| compound | space group | case | method | remark | result |
|---|---|---|---|---|---|
| atomic O adsorbed on hydroxylated wurtzite ZnO(10-10), with 3.0 terminal OH, 3.0 bridging OH and 3.0 H2O per nm² | - | coverage 0.75 per nm² | ωB97M-V//r²SCAN+rVV10 | not checked against measurements; at best metastable, as a reacted form is lower in r2SCAN+rVV10; a bond of the surface opens | E_ads (negative for stable adsorption) -1.64 eV; adsorption energy relative to ½ O₂ 1.03 eV |
| P42/nmc Hf₀.₅Zr₀.₅O₂ containing 3.12 cation% Ge and non-compensating O vacancies on 3.12% of the O sublattice | - | stress-free, one quasi-random Zr16Hf15GeO62 cell | r²SCAN+rVV10 | - | effective coordination number of Ge 2.4; average bond distance of Ge to its bonded neighbors 2.085 Å; effective coordination number of Hf 6.4; average bond distance of Hf to its bonded neighbors 2.126 Å; effective coordination number of Zr 6.5; average bond distance of Zr to its bonded neighbors 2.148 Å |
| amorphous In-Ga-Zn oxide (In:Ga:Zn = 1:2:1) | - | O atom (bonded to 2 Ga and 2 Zn at 1.90 to 2.14 Å), defect-free, quenched sample 2 | HSE06 on r²SCAN geometries | such values missed their lab check; a learned potential made the glass | ¹⁷O QCC (C_Q) -2.92 MHz |
| freestanding (001)-oriented HfO₂ thin film 6 cation layers thick, cut from the ferroelectric orthorhombic Pca2_1 phase | - | polar axis c, with 1 NH3 taken up on each face per 26 Å² cell, faces named by its polarization as cut | PBEsol on r²SCAN+rVV10 geometries | not checked against measurements; the film left that phase as it relaxed, and what it became depends on the search | surface excess energy per unit area relative to the parent crystal and gaseous NH₃ at 0 K, averaged over both sides 0.821 J m-2; E_rel w.r.t. monoclinic P21/c bulk and NH₃(g) at 0 K 283.7 meV per cation |
| layered hexagonal (held flat) GaN with Sc on 16.7% of the cation sites | - | clamped to the wurtzite phase's (0001) plane at +2% biaxial strain, one quasi-random Ga40Sc8N48 cell | DFT (LDA) | the same calculation in HSE06 missed its lab check | theoretical band gap E_g (counting any defect levels) 1.95 eV |
| hexagonal La₂O₃ | P3̄m1, no. 164 | Al_La defect, net spin 1 μB at charge +1 and 0 μB at charge 0 | DD-r²SCAN | such values missed their lab check | E_em for electron capture at q = +1 (vertical, if radiative) 3.56 eV; vertical defect-to-conduction-band transition energy, initial charge 0 5.86 eV |
| regular Al-O bond near the interface of Al2O3 on cation-terminated In0.5Ga0.5As(001) | - | 1.3 Å into the amorphous Al2O3 from interface 1, the upper cation-terminated (001) face of In0.5Ga0.5As against Al2O3, total charge 0, reaction: among the atoms of Al-O + H2, a step that breaks Ga-O, O-Al, O-Al and H-H and forms Ga-H, In-O and O-H | DFT (r2SCAN) | one path at one site in one model; not checked against measurements | energy of the final state with respect to the neutral site plus free H₂ 1.32 eV |
| reaction SiH3CH3* → CH3* + SiH3* on Si-terminated IrSi(011) (axes b < a < c) precovered with 3.2 (Cp) per nm² | - | 1.57 nm² cell | RPBE//rev-vdW-DF2 | not checked against measurements | surface reaction energy ΔE, each adsorbate in its own cell -0.63 eV |
| zinc-blende GaP | F4̄3m, no. 216 | Pᵢ defect, in its lowest form at each charge | hybrid DFT (HSE06) | not checked against measurements | defect relaxation volume in charge state +1 at E_F = E_VBM 23.2 Å3; relaxation volume at charge +1, Fermi level at the bottom of the conduction band 20.0 Å3; min. slope of formation energy vs. (001) biaxial tensile strain across orientational variants of the defect, q = +1, E_F = VBM -224 meV/%; maximum dE_f/dε over defect orientations for biaxial tensile strain in the (001) plane, q = +1, E_F at the VBM 12 meV/%; lowest slope of formation energy vs. tensile strain among defect orientations, uniaxial stress along [110], charge +1, Fermi level at the valence band maximum -118 meV/%; strain coefficient of the formation energy (tension positive) for uniaxial loading along [110] with free lateral relaxation, most positive over orientations, charge +1, Fermi level at E_V 24 meV/% |
| hydroxylated (1̄11) surface of monoclinic ZrO₂, bearing 4.5 bridging OH groups per square nanometre | - | reaction O-H* + TiCl4 → O-TiCl3* + HCl (first ligand exchange), 1.33 nm² cell | transition-state theory on rev-vdW-DF2//r²SCAN+rVV10 | r2SCAN+rVV10 missed its lab check on barriers | log10 of the rate coefficient in s⁻¹ for crossing the barrier out of the adsorbed state at 100 °C 3.7; log10 of the rate coefficient in s⁻¹ for crossing the barrier out of the adsorbed state at 200 °C 5.5; log10 of the rate coefficient in s⁻¹ for crossing the barrier out of the adsorbed state at 300 °C 6.7; log10 of the rate coefficient in s⁻¹ for crossing the barrier out of the adsorbed state at 400 °C 7.5 |
| α-Al₂O₃ | R3̄c, no. 167 | Cu_Al defect, in its lowest form at each charge | DD-r²SCAN | not checked against measurements | defect relaxation volume in charge state -2 at E_F = E_VBM 9.2 Å3; relaxation volume at charge -2, Fermi level at the bottom of the conduction band -6.9 Å3; biaxial strain coefficient of the formation energy ((001) plane, tensile strain positive) in charge state -2, Fermi energy at the valence-band maximum -452 meV/%; slope of defect formation energy vs. tensile strain, uniaxial stress along [100], charge -2, Fermi level at the valence band edge -159 meV/% |
| first transition state in the aqueous cleavage of the Ge-Si bond of Ge(OSiH3)(SiH3)2-SiH3 (a cluster model of SiGe under its native oxide) by OH⁻ | - | 3 further explicit waters, etchant at 1 mol/L, associative path; at this point: Ge-O forms and H transfer | B3LYP-D4/C-PCM | - | Ge-Si bond distance (bond to the leaving group) 2.391 Å; modulus of the imaginary frequency ω_i 325 cm⁻¹; bond-forming Ge–O distance 2.644 Å; angle between the incoming and leaving groups at the reaction center 77 deg |
| AlN (wurtzite), Be content 25% and Si content 25% of cation sites | - | stress-free, one quasi-random Al24Be12Si12N48 cell | hybrid DFT (HSE06) | - | longitudinal acoustic velocity along c (open circuit) 11.43 km/s |
| aqueous F⁻ association ([LaF(H₂O)₈]²⁺ + F⁻ = [LaF₂(H₂O)₆]⁺ + 2 H₂O) | - | - | PBE0-D3(BJ)/SMD//B3LYP-D4 with 12 explicit outer waters | the same calculation in ωB97M-V/SMD missed its lab check; the method's mean absolute error on like measurements is 2.2 log units | lg K for complex formation at 25 °C 2.1 |
| near-interfacial V_O defect with one H atom added, a-SiO₂ on a-InGaZnO₄ | - | 1.3 Å into the amorphous InGaZnO4 from interface 1 | HISS | one site in one model; the glass itself may hold the carrier; the passivant doesn't stay bonded at the defect; includes a wider rearrangement of the stack; the same calculation in HSE06 missed its lab check | (+3/+1) charge transition level above the a-InGaZnO₄ VBM 3.31 eV |
| gas-phase ion-pair formation e⁻ + TiCl3(NHMe) → TiCl2(NHMe)⁺ + Cl⁻ + e⁻ | - | - | CCSD(T)//ωB97X-D3(BJ) | not checked against measurements; some of this molecule's thresholds have a large triples correction | 0 K thermochemical threshold energy 8.38 eV |
| isolated system of one neutral arsenic atom and one neutral niobium atom | - | lowest electronic state found, head-on collision, by centre-of-mass energy | scalar-relativistic MP2 | not checked against measurements | distance of closest approach r_0 at E = 1000 eV 0.619 Å; distance of closest approach r_0 at E = 3000 eV 0.4433 Å |
| a 2-atom Cu cluster on Ti(0001) | - | lowest form found, unreacted with the surface | DFT (PBEsol) | the same calculation in r2SCAN+rVV10 missed its lab check; the program warned about an electronic state; the slab's magnetism may be an artefact | binding energy per atom relative to isolated adatoms (positive = bound) 0.12 eV; binding energy of one atom to the rest of the adsorbed cluster, relative to an isolated adatom (positive if bound) 0.24 eV; E_form per atom (vs. bulk metal) 0.08 eV; energy released per atom on forming the adsorbed cluster from free gas-phase atoms (positive if exothermic) 4.00 eV |
| C₄H₈NO₄⁺ = C₄H₇NO₄ + H⁺ in aqueous solution | - | ligand, in any protonation state: L-aspartate | r²SCAN-D4/SMD//B3LYP-D4 with 12 explicit outer waters | the method's mean absolute error on like measurements is 2.0 log units | pK_a at 25 °C 2.0 |
| surface dissociation step Ti(NH₂)I* + * → Ti(NH)I* + H* on N/Ti-terminated TiN(100) | - | - | harmonic transition-state theory on RPBE//rev-vdW-DF2 | the barrier may be too low, as DFT didn't follow the whole path | log10 of the forward rate constant in s⁻¹ at 200 °C 5.5; log10 of the forward rate constant in s⁻¹ at 300 °C 6.8; log10 of the forward rate constant in s⁻¹ at 400 °C 7.7; log10 of the backward rate constant in site⁻¹ s⁻¹ at 300 °C and unit coverages 10.0 |
| the gas-phase ion-pair formation e⁻ + CHF2CHF → C2HF3⁺ + H⁻ + e⁻ | - | parent molecule: 1,2,2-trifluoroethyl radical | B2GP-PLYP-D3(BJ)//ωB97X-D3(BJ) | not checked against measurements | 0 K thermochemical threshold energy 11.24 eV |
| amorphous Ga-Zn oxide (Ga:Zn = 1:1) | - | O atom (neighbours Ga at 1.93 Å (which has 5 O), Zn at 2.00 Å (5 O), Zn at 2.01 Å (4 O), Zn at 2.06 Å (4 O)), defect-free, quenched sample 2 | r²SCAN ΔSCF | not checked against measurements; a learned potential made the glass | O 1s core-level binding energy shift relative to the O average in the defect-free film -0.22 eV |
| antipolar Pbca-Hf₀.₅Zr₀.₅O₂ with 18.8% of the host cations replaced by aluminum and 4.69% of the oxygen sites left vacant to compensate | - | stress-free, one quasi-random Hf13Zr13Al6O61 cell | r²SCAN+rVV10 | - | mean atomic charge of Al from Bader analysis 2.59 e; mean atomic charge of Hf from Bader analysis 2.71 e; mean atomic charge of Zr from Bader analysis 2.67 e; mean atomic charge of O from Bader analysis -1.40 e |
| the gas-phase reaction MoO2(acac)2 → MoO2(acac) + acac | - | acac: acetylacetonate | r²SCAN+rVV10//PBE0-D3(BJ) | not checked against measurements | ΔH_rxn at 298 K 327.6 kJ mol⁻¹ |